First-principles data

polar orthorhombic HfO$_2$ whose cation sites are 6.25% Al and 3.12% Ti, with 1.56% of the O sites vacant to compensate, stress-free, one quasi-random Hf29Al2TiO63 cell by PBEsol -> mean static permittivity (at fixed strain) 24.8, static permittivity along the long axis a (at fixed strain) 20.3, static permittivity along b (at fixed strain) 26.2, static permittivity along the polar axis c (at fixed strain) 28.1
o-HfO$_2$ (Pca2₁, polar), (101) film at 0% biaxial strain by r2SCAN (remark: not checked against measurements) -> mean static permittivity (at fixed strain) 21.6, static permittivity normal to the film (at fixed strain) 20.6, mean optical permittivity 4.71, static permittivity along the long axis a (at fixed strain) 19.2, static permittivity along b (at fixed strain) 23.7, static permittivity along the polar axis c (at fixed strain) 22.0
HfO$_2$ with the monoclinic P21/c structure, Mn acceptors on 9.38% of the cation sublattice, O-site vacancies (4.69%) providing charge compensation, stress-free, one quasi-random Hf29Mn3O61 cell by HSE06 -> mean static permittivity (at fixed strain) 16.4, lowest principal static permittivity (at fixed strain) 14.5, middle principal static permittivity (at fixed strain) 17.0, highest principal static permittivity (at fixed strain) 17.6
tetragonal (P42/nmc) HfO2 with Y on 6.25% of the cation sites and Ta on 6.25% of the cation sites, stress-free, one quasi-random Hf28Y2Ta2O64 cell by r2SCAN+rVV10 (remark: this method missed its lab check; the tetragonal cell is distorted, and is tetragonal only on average; functionals disagree widely) -> mean static permittivity (at fixed strain) 41.9, lowest principal static permittivity (at fixed strain) 20.0, middle principal static permittivity (at fixed strain) 49.6, highest principal static permittivity (at fixed strain) 56.0
Hf$_{0.5}$Zr$_{0.5}$O$_2$ with the monoclinic P21/c structure, Sc acceptors on 6.25% of the cation sublattice, O-site vacancies (1.56%) providing charge compensation, clamped to the polar phase's (111) plane at -1% biaxial strain, in its own lowest orientation, one quasi-random Hf15Zr15Sc2O63 cell by r2SCAN+rVV10 (remark: not checked against measurements; the monoclinic phase is strongly distorted) -> mean static permittivity (at fixed strain) 22.6, static permittivity normal to the film (at fixed strain, with its long axis at about 55° to the film's normal, its twofold axis at about 55° to the film's normal and the normal within its acute angle) 21.8, mean optical permittivity 4.69, lowest principal static permittivity (at fixed strain) 16.3, middle principal static permittivity (at fixed strain) 22.1, highest principal static permittivity (at fixed strain) 29.5
tetragonal (P42/nmc) Hf0.5Zr0.5O2 with Gd on 3.12% of the cation sites and F on 1.56% of the anion sites, stress-free, one quasi-random Zr16Hf15GdO63F cell by r2SCAN+rVV10 (remark: this method missed its lab check; functionals disagree widely) -> mean static permittivity (at fixed strain) 66.0, lowest principal static permittivity (at fixed strain) 18.1, middle principal static permittivity (at fixed strain) 84.8, highest principal static permittivity (at fixed strain) 95.0
tetragonal (P42/nmc) ZrO$_2$ co-doped with 12.5 at.% Ga and 12.5 at.% Nb (cation basis), stress-free, one quasi-random Zr24Ga4Nb4O64 cell by LDA (remark: the same calculation in r2SCAN+rVV10 missed its lab check; the tetragonal cell is distorted, and is tetragonal only on average; the cell is held, and may deform if free; linear only in small fields) -> mean static permittivity (at fixed strain) 38.6, lowest principal static permittivity (at fixed strain) 19.2, middle principal static permittivity (at fixed strain) 45.7, highest principal static permittivity (at fixed strain) 50.9
P21/c-phase HfO$_2$ with 6.25% of the cation sites taken by Al and 3.12% of the anion sites taken by F, stress-free, one quasi-random Hf30Al2O62F2 cell by r2SCAN -> mean static permittivity (at fixed strain) 17.7, lowest principal static permittivity (at fixed strain) 14.6, middle principal static permittivity (at fixed strain) 18.6, highest principal static permittivity (at fixed strain) 19.9
Ce-substituted perovskite SrTiO$_3$ (1 Ce on Ti sites per 4 formula units), stress-free, space group P1, pseudocubic axes a ≤ b ≤ c, single domain at 0 K and fixed strain by r2SCAN+rVV10 with PBEsol's Born charges and ε∞ (remark: this method missed its lab check; the cell is polar, so this may be a frozen ferroelectric's response; omits the quantum motion that keeps real SrTiO3 non-polar) -> mean static permittivity 46.8, static permittivity along a 54.2, static permittivity along b 55.6, static permittivity along c 30.6
Y-doped polar orthorhombic (Pca2_1) HfO$_2$ with Y on 6.25% of cation sites, compensating vacancies on 1.56% and uncompensated vacancies on 3.12% of the O sites, stress-free, one quasi-random Hf30Y2O61 cell by r2SCAN+rVV10 (remark: not checked against measurements; an electronic state is unsure) -> mean static permittivity (at fixed strain) 21.0, mean optical permittivity 5.07, static permittivity along the long axis a (at fixed strain) 18.9, static permittivity along b (at fixed strain) 22.2, static permittivity along the polar axis c (at fixed strain) 21.9
monoclinic (P21/c) ZrO2 with Ca on 3.12% of the cation sites and Nb on 6.25% of the cation sites, stress-free, one quasi-random Zr29Nb2CaO64 cell by PBEsol -> mean static permittivity (at fixed strain) 21.5, lowest principal static permittivity (at fixed strain) 17.3, middle principal static permittivity (at fixed strain) 22.6, highest principal static permittivity (at fixed strain) 24.7
Pca2₁ ZrO$_2$ with Ge on 12.5% of the cation sites, clustered on neighbouring sites, stress-free, Zr28Ge4O64 cell by r2SCAN+rVV10 -> mean static permittivity (at fixed strain) 27.1, static permittivity along the long axis a (at fixed strain) 20.2, static permittivity along b (at fixed strain) 27.6, static permittivity along the polar axis c (at fixed strain) 33.5
ferroelectric orthorhombic (Pca2_1) ZrO$_2$ with 3.12% uncompensated oxygen vacancies (per O site), (001) film at -2% biaxial strain, Zr32O62 cell by r2SCAN (remark: not checked against measurements) -> mean static permittivity (at fixed strain) 24.2, static permittivity normal to the film (at fixed strain) 26.4, mean optical permittivity 5.49, static permittivity along the long axis a (at fixed strain) 20.9, static permittivity along b (at fixed strain) 25.1, static permittivity along the polar axis c (at fixed strain) 26.4
polar orthorhombic (Pca21) ZrO$_2$ with Ge on 6.25% of the cation sites, (001) film at 0% biaxial strain, one quasi-random Zr30Ge2O64 cell by LDA (remark: not checked against measurements) -> mean static permittivity (at fixed strain) 25.8, static permittivity normal to the film (at fixed strain) 29.2, mean optical permittivity 5.44, static permittivity along the long axis a (at fixed strain) 20.4, static permittivity along b (at fixed strain) 27.8, static permittivity along the polar axis c (at fixed strain) 29.2
monoclinic P21/c Hf$_{0.5}$Zr$_{0.5}$O$_2$ with 6.25% Sn substitution on the cation sublattice and 3.12% uncompensated vacancies on the O sublattice, stress-free, one quasi-random Hf15Zr15Sn2O62 cell by HSE06 (remark: not checked against measurements) -> mean static permittivity (at fixed strain) 19.2, mean optical permittivity 4.57, lowest principal static permittivity (at fixed strain) 16.7, middle principal static permittivity (at fixed strain) 19.7, highest principal static permittivity (at fixed strain) 21.3
monoclinic (P21/c) HfO2 with Y on 12.5% of the cation sites and compensating vacancies on 3.12% of the O sites, with the dopants filling adjacent cation planes in turn, normal to the polar phase's a axis, stress-free, Hf28Y4O62 cell by r2SCAN -> mean static permittivity (at fixed strain) 17.2, lowest principal static permittivity (at fixed strain) 14.6, middle principal static permittivity (at fixed strain) 18.0, highest principal static permittivity (at fixed strain) 19.2